{"formula": "reaction TiCp2* + H* → Ti(Cp)* + CpH* on Si-terminated C54-TiSi2(111)", "xc": "RPBE//rev-vdW-DF2", "remark": "the saddle is only one stage's, and another may be higher; DFT didn't follow the whole path", "activation barrier from the separately adsorbed reactants [eV]": 1.81}
{"formula": "HF adsorbed on a bare InP(110) slab", "case": "associative (non-dissociative) adsorption at 0.68 nm⁻²", "xc": "rev-vdW-DF2//r2SCAN+rVV10", "remark": "the same calculation in r2SCAN+rVV10 missed its lab check", "adsorption energy (negative if bound) [eV]": -0.57}
{"formula": "first transition state in the aqueous cleavage of the Sn-O bond of Sn(CH3)(OH)2-OSn(OH)2CH3 (a cluster model of a tin-oxo resist) by H2SO4", "case": "3 further explicit waters, etchant at 1 mol/L, its parts already together, a path on which the metal first binds the new group; at this point: Sn-O forms", "xc": "ωB97M-V/SMD//B3LYP-D4", "Sn-O Wiberg bond order (bond to the leaving group)": 0.43, "intrinsic atomic orbital charge on the central Sn [e]": 1.84, "intrinsic atomic orbital charge on the leaving O [e]": -0.83, "Sn-O Wiberg bond order (forming bond)": 0.10}
{"formula": "chlorine substituting for oxygen in amorphous indium gallium zinc oxide (In:Ga:Zn = 2:1:2)", "case": "oxygen site, original nearest neighbors: Zn 1.98 Å, In 2.08 Å, In 2.09 Å", "xc": "hybrid DFT (HSE06)", "remark": "a learned potential made the glass; not checked against measurements; one site in one model; the ion has left its site, so it's more like an interstitial near a neutral vacancy", "transition level below conduction band (+1/-1) [eV]": -0.46}
{"formula": "gaseous ReI4", "case": "name: rhenium tetraiodide", "xc": "r2SCAN-D4//ωB97X-D3(BJ)", "remark": "not checked against measurements; probably a little low, as the bonds to iodine come out too short", "vertical electron affinity [eV]": 2.50, "anion vertical detachment energy [eV]": 3.64}
{"formula": "bare Mo(110) surface", "case": "reaction Ru(EtCp)2 → C14H17Ru* + H* (by C-H scission; Ru(EtCp)2 = bis(ethylcyclopentadienyl)ruthenium) at a full inhibitor layer of butanethiol (bound by BuSH → C4H9S* + ½ H2; 5.9 per nm²), A = 1.54 nm² per cell", "xc": "optB88-vdW//r2SCAN+rVV10", "remark": "not checked against measurements; from a constrained structure, not a true saddle; the inhibitors move aside, over an unknown barrier", "transition-state energy (relative to the separated reactants) [eV]": 4.26, "activation barrier (from the adsorbed state) [eV]": 4.91, "shift of the transition-state energy by the inhibitor (inhibited less uninhibited surface, each at its best site) [eV]": 6.74}
{"formula": "amorphous In-Ga-Zn oxide (In:Ga:Zn = 1:1:2)", "case": "O atom (bonded to 4 Zn; 3.32 Å from the defect) at interstitial H (charge -1; as a hydroxyl; nearest metals Ga at 2.3 Å, Zn at 2.4 Å, Zn at 2.5 Å, Zn at 2.5 Å and In at 3.1 Å)", "xc": "DFT (r2SCAN)", "remark": "not checked against measurements; a learned potential made the glass; it may ionize in a larger cell; metals trap two of the electrons, and in HSE06 such forms are almost never as stable as charge +1; without the cell's charged background, about 0.2 eV higher per unit of positive charge; with the core hole its sign may differ", "initial-state O 1s binding-energy shift (relative to its element's mean in the defect-free film) [eV]": -0.07, "initial-state O 1s binding-energy shift (relative to the same atom without the defect) [eV]": 0.12}
{"formula": "Ce-alloyed polar Pca2₁ ZrO2 with Ce on 6.25% of cation sites", "case": "(001)-oriented film at -3% biaxial strain, single Zr30Ce2O64 special quasirandom structure", "xc": "HSE06 on r2SCAN+rVV10 geometries", "remark": "not checked against measurements", "computed band gap (counting any defect levels) [eV]": 4.16}
{"formula": "the gas-phase protolysis Si(CH3)3(N(CH3)2) + HCl → SiCl(CH3)2(N(CH3)2) + CH4", "xc": "ωB97M-V//ωB97X-D3(BJ)", "reaction enthalpy at 298 K [kJ/mol]": -122.7, "Gibbs energy of reaction at 100 °C and 1 bar [kJ/mol]": -119.4, "Gibbs energy of reaction at 200 °C and 1 bar [kJ/mol]": -118.2, "Gibbs energy of reaction at 300 °C and 1 bar [kJ/mol]": -116.8, "Gibbs energy of reaction at 400 °C and 1 bar [kJ/mol]": -115.3}
{"formula": "hydrogenated amorphous silicon carbonitride (SiCN:H) with 39% H (modelled as Si36N22C28H54)", "case": "one NH3 molecule, at one cell's bottleneck, in a ring of 13 Si, 10 C and 3 N atoms, centred 1.84 Å from the nearest atom of the undisturbed glass, closest contact H to H 2.01 Å", "xc": "transition-state theory on r2SCAN+rVV10", "remark": "not checked against measurements; the glass is a bond-switching model; uncertain by an order of magnitude or more; a real film may be far more permeable", "log10 of the permeability in mol/(m s Pa) (that cell's, dilute gas, 200 °C)": -19.9, "log10 of the permeability in mol/(m s Pa) (that cell's, dilute gas, 400 °C)": -18.3}
{"formula": "gaseous SiCpH", "case": "name: (cyclopentadienyl)hydridosilicon", "xc": "ωB97X-D3(BJ)", "Hirshfeld charge on the Si atom [e]": 0.16, "Hirshfeld charge on the cyclopentadienyl ligand [e]": -0.04, "Hirshfeld charge on the lone H on the central Si [e]": -0.12}
{"formula": "Hf3As2", "sg": "Pnma", "case": "r2SCAN structure, axes b < c < a", "xc": "LAK + Boltzmann transport with a constant mean free path", "remark": "the same calculation in r2SCAN missed its lab check", "apparent carrier density from the size of the mean Hall coefficient at 295 K [×10²² cm⁻³]": 0.618, "Hall mobility at 295 K per nm of mean free path [cm²/(V s)]": 3.11}